Q: What does r2SCAN meta-GGA give for Si substituting for Co at the Σ3 (112)[1-10] symmetric tilt grain boundary in fluorite CoSi2 (solute coverage 0.96 atoms/nm²) (remark: not checked against measurements)?
A: The segregation energy from the same sort of site in bulk CoSi₂ (negative if bound) at the most stable site is -0.46 eV.